DFT results

| Crystal | Symmetry | Case | Functional | Remark | Result |
|---|---|---|---|---|---|
| Al(N(CH3)2)F2 adsorbed at the (100) face of NiAl with Al termination | - | - | detailed balance with unit sticking on r2SCAN+rVV10//rev-vdW-DF2 | the same calculation in rev-vdW-DF2 missed its lab check on binding energies | lg(k_des/s⁻¹) at T = 200 °C -17.0; lg(k_des/s⁻¹) at T = 300 °C -10.9; lg(k_des/s⁻¹) at T = 400 °C -6.6 |
| Al(CH3)F2 adsorbate on D0₂₃-type ZrAl3(110), Al termination | - | - | rev-vdW-DF2 | this method missed its lab check on binding energies | adsorption Gibbs free energy ΔG_ads(T, p) at T = 200 °C and p = 10 Pa, harmonic approximation -0.65 eV; adsorption Gibbs free energy ΔG_ads(T, p) at T = 300 °C and p = 10 Pa, harmonic approximation -0.38 eV; adsorption Gibbs free energy ΔG_ads(T, p) at T = 400 °C and p = 10 Pa, harmonic approximation -0.12 eV |
| As dangling bond (backed by two Ga and one In) with Se in place of the As near the interface of Al2O3 on In0.5Ga0.5As(110) | - | interface 1 (upper (110) face of In0.5Ga0.5As under Al2O3), 0.6 Å into In0.5Ga0.5As | TASK | one site in one model; shallow levels aren't counted | thermodynamically stable charge state for all Fermi levels in the In0.5Ga0.5As gap 0.00 e |
| trigonal Ta2C | P-3m1, No. 164 | interstitial Zn | r²SCAN | not checked against measurements | solution energy of Zn relative to bulk Zn 4.86 eV |
| rutile GeO2, clean (110) surface | - | ordered monolayer of the phosphonic acid C18H39O3P (R-PO(OH)2 → RPO3H* + H*, R = octadecyl, H* on a surface anion), 2.8 molecules/nm², 1 per cell | BEEF-vdW on rev-vdW-DF2 geometries | not checked against measurements; sensitive to the slab's thickness | per-molecule reaction energy ΔEr (from the uncoated surface and gaseous reactant, ΔEr < 0 favorable) -3.38 eV |
| ScAl | Pm-3m | Ge migration by the vacancy mechanism, on Al's site, paired with a vacancy of Al | PBEsol on r2SCAN geometries | not checked against measurements | vacancy–solute binding energy, positive for attraction 0.30 eV |
| Si(100)-2×1 surface saturated with H–Si–Si–OH dimers, all oriented the same way within a row | - | C atom (in a molecule with no bond to the surface; bonded to 3 H and S) of intact adsorbed MeSO3H, 0.85 nm⁻² coverage | r2SCAN+rVV10 | the surface is metastable, as it has a lower form; at best metastable, as a reacted form is lower | bond distance R(C–H) 1.09 angstrom; bond distance R(C–S) 1.76 angstrom; height above the topmost non-hydrogen atom of the adsorbate-free surface 3.0 angstrom |
| monoclinic HfO2 | - | Lu substitutional on Hf, charge +1, spin 1, about C1 symmetry, nucleus: Hf with 7 O at 2.04 to 2.23 Å, 2.14 Å from the atom with the most spin | PBEsol on HSE06 geometries | a lower, rearranged state exists | N↑ − N↓ in the atom's Voronoi cell -0.010 electrons |
| *CH3CHCHC → *CH2CHCHC + *H on Ni2Al3(10-11) (Al-terminated) | - | - | RPBE//rev-vdW-DF2 | not checked against measurements | ΔE of reaction with adsorbates at infinite separation -0.13 eV |
| beta-Si3N4 | P63/m, No. 176 | Hg substitutional on Si, charge 0, spin 1, about Cs symmetry, nucleus: Hg with 4 N at 2.04 to 2.16 Å, part of the defect, 2.16 Å from the atom with the most spin | DD-PBE0 on HSE06 geometries | the isotropic part lacks core polarization | isotropic ¹⁹⁹Hg hyperfine coupling a -524 MHz; anisotropic ¹⁹⁹Hg hyperfine constant b (A∥ = a + 2b) 46.8 MHz |
| reaction MoCl5(g) + 13 SiHCl3(g) → MoSi2(s) + 11 SiCl4(g) + 13/2 H2(g) | - | - | ωB97M-V with measured sublimation enthalpies and rev-vdW-DF2's formation energy of the solid | this method missed its lab check | ΔHr at 298 K -6.37 eV |
| aqueous-phase rupture of the Si–O linkage in Si(OSiH3)(OH)2-OH, a cluster mimicking SiO2, by HF2⁻ in the presence of NH4⁺ | - | with 3 extra water molecules treated explicitly, 1 mol L⁻¹ preassembled etchant, via an associative pathway | r2SCAN-D4/SMD//B3LYP-D4 | this method missed its lab check; the vibrations don't confirm a saddle | relative Gibbs energy of TS2 (hydrogen transfer, 25 °C, separated reactants as zero) 29.1 kJ/mol |